Computed values

[LAK + Landauer transport] the fcc Rh(111) / 7 atomic planes of Ta-terminated WC-type TaN(0001) / fcc Rh(111) junction, listed from the bottom up, matched at 16:13:16 surface cells, strained by up to 1%, each crystal's close-packed rows turned from the last one's by 14° then 14°, the two leads twinned (remark: the same calculation in r2SCAN missed its lab check on sharp joins of pure metals; an idealized interface; tunneling, so only an order of magnitude): resistance-area product = 49.7 fΩ m², mean electron reflection probability = 99.1 %, ballistic Landauer conductance per unit area = 0.01994 ×10¹⁵ S/m²